Computed values

tetragonal Al5PdTi4 [No. 123] / DFT (r2SCAN) (remark: metallic, and in good metals electrons carry most of the heat) / K/μ: 1.69 / v_l: 6.93 km s⁻¹ / shear-wave speed c_s: 3.99 km s⁻¹ / mean sound speed: 4.43 km s⁻¹ / characteristic Debye temperature Θ: 526 K / κ_min: 1.3 W m-1 K-1
monoclinic Mg2P2Pd3 [No. 12] / DFT (r2SCAN) (remark: metallic, and in good metals electrons carry most of the heat) / K/μ: 3.19 / v_l: 5.07 km s⁻¹ / shear-wave speed c_s: 2.38 km s⁻¹ / mean sound speed: 2.68 km s⁻¹ / characteristic Debye temperature Θ: 318 K / κ_min: 0.87 W m-1 K-1
tetragonal NbO4Ti [No. 109] / r2SCAN+U / K/μ: 2.22 / v_l: 8.14 km s⁻¹ / shear-wave speed c_s: 4.32 km s⁻¹ / mean sound speed: 4.83 km s⁻¹ / characteristic Debye temperature Θ: 638 K / κ_min: 1.8 W m-1 K-1
monoclinic Hf2Ni2Zn3 [No. 12] / DFT (r2SCAN) (remark: metallic, and in good metals electrons carry most of the heat) / K/μ: 2.28 / v_l: 4.61 km s⁻¹ / shear-wave speed c_s: 2.43 km s⁻¹ / mean sound speed: 2.72 km s⁻¹ / characteristic Debye temperature Θ: 329 K / κ_min: 0.87 W m-1 K-1
triclinic CoO7P2Zn [No. 2] / r2SCAN+U / K/μ: 1.53 / v_l: 6.02 km s⁻¹ / shear-wave speed c_s: 3.56 km s⁻¹ / mean sound speed: 3.94 km s⁻¹ / characteristic Debye temperature Θ: 531 K / κ_min: 1.5 W m-1 K-1
Sc6IrAg5 [Immm] / DFT (r2SCAN) (remark: metallic, and in good metals electrons carry most of the heat) / K/μ: 2.95 / v_l: 4.45 km s⁻¹ / shear-wave speed c_s: 2.15 km s⁻¹ / mean sound speed: 2.42 km s⁻¹ / characteristic Debye temperature Θ: 268 K / κ_min: 0.68 W m-1 K-1
La4NS3 [Cmmm] / DFT (r2SCAN) (remark: metallic, and in good metals electrons carry most of the heat) / K/μ: 1.83 / v_l: 5.18 km s⁻¹ / shear-wave speed c_s: 2.91 km s⁻¹ / mean sound speed: 3.24 km s⁻¹ / characteristic Debye temperature Θ: 336 K / κ_min: 0.74 W m-1 K-1
SnAsSe3 [P63mc] / r2SCAN+rVV10 (remark: metallic, and in good metals electrons carry most of the heat) / K/μ: 2.36 / v_l: 3.30 km s⁻¹ / shear-wave speed c_s: 1.72 km s⁻¹ / mean sound speed: 1.92 km s⁻¹ / characteristic Debye temperature Θ: 197 K / κ_min: 0.44 W m-1 K-1
rhombohedral AlCa4Zn3 [No. 166] / DFT (r2SCAN) (remark: metallic, and in good metals electrons carry most of the heat) / K/μ: 1.55 / v_l: 4.63 km s⁻¹ / shear-wave speed c_s: 2.73 km s⁻¹ / mean sound speed: 3.02 km s⁻¹ / characteristic Debye temperature Θ: 309 K / κ_min: 0.66 W m-1 K-1
monoclinic Al2FePd8 [No. 12] / DFT (r2SCAN) (remark: metallic, and in good metals electrons carry most of the heat) / K/μ: 3.50 / v_l: 4.87 km s⁻¹ / shear-wave speed c_s: 2.21 km s⁻¹ / mean sound speed: 2.50 km s⁻¹ / characteristic Debye temperature Θ: 305 K / κ_min: 0.87 W m-1 K-1
tetragonal AuPPd5 [No. 123] / DFT (r2SCAN) (remark: metallic, and in good metals electrons carry most of the heat) / K/μ: 3.53 / v_l: 4.54 km s⁻¹ / shear-wave speed c_s: 2.06 km s⁻¹ / mean sound speed: 2.32 km s⁻¹ / characteristic Debye temperature Θ: 279 K / κ_min: 0.78 W m-1 K-1
monoclinic BiLa4Sb2Te [No. 10] / r2SCAN+rVV10 (remark: metallic, and in good metals electrons carry most of the heat) / K/μ: 1.78 / v_l: 3.86 km s⁻¹ / shear-wave speed c_s: 2.19 km s⁻¹ / mean sound speed: 2.43 km s⁻¹ / characteristic Debye temperature Θ: 222 K / κ_min: 0.43 W m-1 K-1
orthorhombic Gd3O7Ru [No. 63] / DFT (r2SCAN) / K/μ: 1.82 / v_l: 5.71 km s⁻¹ / shear-wave speed c_s: 3.21 km s⁻¹ / mean sound speed: 3.58 km s⁻¹ / characteristic Debye temperature Θ: 452 K / κ_min: 1.2 W m-1 K-1
monoclinic Ir2O12Y5 [No. 12] / DFT (r2SCAN) / K/μ: 2.35 / v_l: 6.17 km s⁻¹ / shear-wave speed c_s: 3.22 km s⁻¹ / mean sound speed: 3.60 km s⁻¹ / characteristic Debye temperature Θ: 453 K / κ_min: 1.3 W m-1 K-1
cubic Mg3O4Zn [No. 221] / DFT (r2SCAN) / K/μ: 1.46 / v_l: 8.62 km s⁻¹ / shear-wave speed c_s: 5.16 km s⁻¹ / mean sound speed: 5.71 km s⁻¹ / characteristic Debye temperature Θ: 805 K / κ_min: 2.4 W m-1 K-1
V12PdSi3 [Pmmm] / DFT (r2SCAN) (remark: metallic, and in good metals electrons carry most of the heat) / K/μ: 2.01 / v_l: 7.19 km s⁻¹ / shear-wave speed c_s: 3.93 km s⁻¹ / mean sound speed: 4.38 km s⁻¹ / characteristic Debye temperature Θ: 555 K / κ_min: 1.5 W m-1 K-1
Mn3AlTe6 [Pm] / r2SCAN+rVV10 (remark: metallic, and in good metals electrons carry most of the heat) / K/μ: 2.62 / v_l: 2.85 km s⁻¹ / shear-wave speed c_s: 1.43 km s⁻¹ / mean sound speed: 1.61 km s⁻¹ / characteristic Debye temperature Θ: 157 K / κ_min: 0.34 W m-1 K-1
hexagonal Bi3Ca2La3 [No. 193] / r2SCAN+rVV10 (remark: metallic, and in good metals electrons carry most of the heat) / K/μ: 1.82 / v_l: 3.40 km s⁻¹ / shear-wave speed c_s: 1.92 km s⁻¹ / mean sound speed: 2.13 km s⁻¹ / characteristic Debye temperature Θ: 198 K / κ_min: 0.39 W m-1 K-1
rhombohedral ErO2Rb [No. 166] / DFT (r2SCAN) / K/μ: 1.67 / v_l: 4.85 km s⁻¹ / shear-wave speed c_s: 2.79 km s⁻¹ / mean sound speed: 3.10 km s⁻¹ / characteristic Debye temperature Θ: 362 K / κ_min: 0.89 W m-1 K-1
Ba2PdP3 [P21/c] / r2SCAN+rVV10 (remark: metallic, and in good metals electrons carry most of the heat) / K/μ: 1.93 / v_l: 4.34 km s⁻¹ / shear-wave speed c_s: 2.40 km s⁻¹ / mean sound speed: 2.68 km s⁻¹ / characteristic Debye temperature Θ: 273 K / κ_min: 0.60 W m-1 K-1
monoclinic Mo7Nb3 [No. 12] / DFT (r2SCAN) (remark: metallic, and in good metals electrons carry most of the heat) / K/μ: 2.37 / v_l: 6.26 km s⁻¹ / shear-wave speed c_s: 3.25 km s⁻¹ / mean sound speed: 3.64 km s⁻¹ / characteristic Debye temperature Θ: 428 K / κ_min: 1.1 W m-1 K-1; vs lab value: Nb0.3Mo0.7 (alloy, bcc, Im-3m): Debye temperature 442 K (calorimetric)
Rh2SnSb [P21/m] / DFT (r2SCAN) (remark: metallic, and in good metals electrons carry most of the heat) / K/μ: 2.15 / v_l: 4.84 km s⁻¹ / shear-wave speed c_s: 2.59 km s⁻¹ / mean sound speed: 2.90 km s⁻¹ / characteristic Debye temperature Θ: 326 K / κ_min: 0.80 W m-1 K-1
orthorhombic FeNi2Y2 [No. 71] / DFT (r2SCAN) (remark: metallic, and in good metals electrons carry most of the heat) / K/μ: 2.69 / v_l: 4.60 km s⁻¹ / shear-wave speed c_s: 2.29 km s⁻¹ / mean sound speed: 2.57 km s⁻¹ / characteristic Debye temperature Θ: 291 K / κ_min: 0.74 W m-1 K-1
hexagonal La5Sn3 [No. 193] / DFT (r2SCAN) (remark: metallic, and in good metals electrons carry most of the heat) / K/μ: 1.84 / v_l: 3.64 km s⁻¹ / shear-wave speed c_s: 2.05 km s⁻¹ / mean sound speed: 2.28 km s⁻¹ / characteristic Debye temperature Θ: 208 K / κ_min: 0.40 W m-1 K-1
triclinic C15H15Br2Cu2N3O3 [No. 2] / r2SCAN+rVV10 / K/μ: 2.00 / v_l: 3.38 km s⁻¹ / shear-wave speed c_s: 1.85 km s⁻¹ / mean sound speed: 2.07 km s⁻¹ / characteristic Debye temperature Θ: 284 K / κ_min: 0.84 W m-1 K-1
Y5GaS9 [P-1] / r2SCAN+rVV10 / K/μ: 1.83 / v_l: 5.07 km s⁻¹ / shear-wave speed c_s: 2.85 km s⁻¹ / mean sound speed: 3.17 km s⁻¹ / characteristic Debye temperature Θ: 322 K / κ_min: 0.70 W m-1 K-1
tetragonal AgPt4Si3Sr2 [No. 115] / DFT (r2SCAN) (remark: metallic, and in good metals electrons carry most of the heat) / K/μ: 5.10 / v_l: 3.95 km s⁻¹ / shear-wave speed c_s: 1.56 km s⁻¹ / mean sound speed: 1.76 km s⁻¹ / characteristic Debye temperature Θ: 196 K / κ_min: 0.55 W m-1 K-1
monoclinic Bi5Pd2Sr5 [No. 12] / r2SCAN+rVV10 (remark: metallic, and in good metals electrons carry most of the heat) / K/μ: 1.91 / v_l: 3.14 km s⁻¹ / shear-wave speed c_s: 1.74 km s⁻¹ / mean sound speed: 1.94 km s⁻¹ / characteristic Debye temperature Θ: 183 K / κ_min: 0.37 W m-1 K-1
tetragonal BiInSn2 [No. 139] / r2SCAN+rVV10 (remark: metallic, and in good metals electrons carry most of the heat) / K/μ: 4.57 / v_l: 2.91 km s⁻¹ / shear-wave speed c_s: 1.20 km s⁻¹ / mean sound speed: 1.36 km s⁻¹ / characteristic Debye temperature Θ: 131 K / κ_min: 0.31 W m-1 K-1
tetragonal Ga4Ni3PdY2 [No. 115] / DFT (r2SCAN) (remark: metallic, and in good metals electrons carry most of the heat) / K/μ: 3.21 / v_l: 4.81 km s⁻¹ / shear-wave speed c_s: 2.26 km s⁻¹ / mean sound speed: 2.54 km s⁻¹ / characteristic Debye temperature Θ: 297 K / κ_min: 0.80 W m-1 K-1
rhombohedral GeNb2O6 [No. 160] / DFT (r2SCAN) / K/μ: 1.34 / v_l: 5.15 km s⁻¹ / shear-wave speed c_s: 3.15 km s⁻¹ / mean sound speed: 3.48 km s⁻¹ / characteristic Debye temperature Θ: 434 K / κ_min: 1.1 W m-1 K-1
tetragonal AlMg2Sc3 [No. 123] / DFT (r2SCAN) (remark: metallic, and in good metals electrons carry most of the heat) / K/μ: 1.65 / v_l: 6.35 km s⁻¹ / shear-wave speed c_s: 3.68 km s⁻¹ / mean sound speed: 4.08 km s⁻¹ / characteristic Debye temperature Θ: 435 K / κ_min: 0.98 W m-1 K-1